Computed values

| crystal | symmetry | functional | result |
|---|---|---|---|
| Ca2Ir3Si5 | No. 15 | r2SCAN | zz component of the Ca electric-field-gradient tensor in its principal axis system 0.91 ×10²¹ V/m²; EFG asymmetry parameter η at the Ca site 0.90; Ca quadrupolar coupling constant CQ (absolute value) 0.897 MHz; highest Ca NQR frequency 0.175 MHz |
| CaLaPS | No. 160 | r2SCAN+rVV10 | zz component of the Ca electric-field-gradient tensor in its principal axis system 0.149 ×10²¹ V/m²; EFG asymmetry parameter η at the Ca site 0.00; Ca quadrupolar coupling constant CQ (absolute value) 0.147 MHz; highest Ca NQR frequency 0.032 MHz; zz component of the La electric-field-gradient tensor in its principal axis system 2.18 ×10²¹ V/m²; EFG asymmetry parameter η at the La site 0.00 |
| CuZnPdF6 | C2/c | r2SCAN+U | zz component of the Cu electric-field-gradient tensor in its principal axis system -26.9 ×10²¹ V/m²; EFG asymmetry parameter η at the Cu site 0.04; Cu quadrupolar coupling constant CQ (absolute value) 143 MHz; highest Cu NQR frequency 71.6 MHz; zz component of the Zn electric-field-gradient tensor in its principal axis system 2.84 ×10²¹ V/m²; EFG asymmetry parameter η at the Zn site 0.34 |
| RbBiH2F8 | No. 2 | r2SCAN+rVV10 | zz component of the Rb electric-field-gradient tensor in its principal axis system 5.09 ×10²¹ V/m²; EFG asymmetry parameter η at the Rb site 0.96; Rb quadrupolar coupling constant CQ (absolute value) 16.4 MHz; highest Rb NQR frequency 9.39 MHz; zz component of the Bi electric-field-gradient tensor in its principal axis system 20.3 ×10²¹ V/m²; EFG asymmetry parameter η at the Bi site 0.37 |
| Zr2CoCuSn2 | P3m1 | r2SCAN | zz component of the Co electric-field-gradient tensor in its principal axis system 0.50 ×10²¹ V/m²; EFG asymmetry parameter η at the Co site 0.46; Co quadrupolar coupling constant CQ (absolute value) 5.10 MHz; highest Co NQR frequency 1.07 MHz; zz component of the Cu electric-field-gradient tensor in its principal axis system 0.68 ×10²¹ V/m²; EFG asymmetry parameter η at the Cu site 0.01 |
| EuSiF6 | No. 166 | r2SCAN | zz component of the F electric-field-gradient tensor in its principal axis system 11.8 ×10²¹ V/m²; EFG asymmetry parameter η at the F site 0.40 |
| Sr2MgZn3Al4 | No. 115 | r2SCAN | zz component of the Sr electric-field-gradient tensor in its principal axis system 2.69 ×10²¹ V/m²; EFG asymmetry parameter η at the Sr site 0.46; Sr quadrupolar coupling constant CQ (absolute value) 19.8 MHz; highest Sr NQR frequency 3.25 MHz; zz component of the Mg electric-field-gradient tensor in its principal axis system -0.82 ×10²¹ V/m²; EFG asymmetry parameter η at the Mg site 0.00 |
| LaHf2Fe9 | No. 166 | r2SCAN | zz component of the La electric-field-gradient tensor in its principal axis system -8.05 ×10²¹ V/m²; EFG asymmetry parameter η at the La site 0.00; La quadrupolar coupling constant CQ (absolute value) 40.1 MHz; highest La NQR frequency 8.60 MHz; zz component of the Hf electric-field-gradient tensor in its principal axis system 4.70 ×10²¹ V/m²; EFG asymmetry parameter η at the Hf site 0.00 |
| CsP7 | No. 57 | r2SCAN+rVV10 | zz component of the Cs electric-field-gradient tensor in its principal axis system -6.49 ×10²¹ V/m²; EFG asymmetry parameter η at the Cs site 0.45; Cs quadrupolar coupling constant CQ (absolute value) 0.539 MHz; highest Cs NQR frequency 0.113 MHz |
| LaAgGa2 | No. 63 | r2SCAN | zz component of the Ga electric-field-gradient tensor in its principal axis system -2.03 ×10²¹ V/m²; EFG asymmetry parameter η at the Ga site 0.12; Ga quadrupolar coupling constant CQ (absolute value) 8.38 MHz; highest Ga NQR frequency 4.20 MHz |
| Bi3RuO7 | No. 20 | r2SCAN | zz component of the Ru electric-field-gradient tensor in its principal axis system -1.40 ×10²¹ V/m²; EFG asymmetry parameter η at the Ru site 0.70; Ru quadrupolar coupling constant CQ (absolute value) 15.5 MHz; highest Ru NQR frequency 4.32 MHz |
| Ba3Ru4Ga4 | I-43m | r2SCAN | zz component of the Ba electric-field-gradient tensor in its principal axis system -13.9 ×10²¹ V/m²; EFG asymmetry parameter η at the Ba site 0.00; Ba quadrupolar coupling constant CQ (absolute value) 79.4 MHz; highest Ba NQR frequency 39.7 MHz; zz component of the Ru electric-field-gradient tensor in its principal axis system -7.77 ×10²¹ V/m²; EFG asymmetry parameter η at the Ru site 0.00 |
| La6RhBr10 | No. 2 | r2SCAN+rVV10 | zz component of the Rh electric-field-gradient tensor in its principal axis system 18.7 ×10²¹ V/m²; EFG asymmetry parameter η at the Rh site 0.12 |
| C10H23NO4 | P-1 | r2SCAN+rVV10 | zz component of the N electric-field-gradient tensor in its principal axis system -0.41 ×10²¹ V/m²; EFG asymmetry parameter η at the N site 0.30; N quadrupolar coupling constant CQ (absolute value) 0.200 MHz; highest N NQR frequency 0.165 MHz |
| BaSr2Y2Cu2PtO10 | No. 8 | r2SCAN+U | zz component of the Ba electric-field-gradient tensor in its principal axis system 11.6 ×10²¹ V/m²; EFG asymmetry parameter η at the Ba site 0.16; Ba quadrupolar coupling constant CQ (absolute value) 66.5 MHz; highest Ba NQR frequency 33.4 MHz |
| RaSi2O2N2 | Pbcn | r2SCAN | zz component of the Ra electric-field-gradient tensor in its principal axis system 25.9 ×10²¹ V/m²; EFG asymmetry parameter η at the Ra site 0.49; zz component of the Si electric-field-gradient tensor in its principal axis system -1.95 ×10²¹ V/m²; EFG asymmetry parameter η at the Si site 0.50; zz component of the O electric-field-gradient tensor in its principal axis system 3.33 ×10²¹ V/m²; EFG asymmetry parameter η at the O site 0.36 |